DFT results

C3MoNbTa2 [Pm]; r²SCAN; volume 12 Å³/atom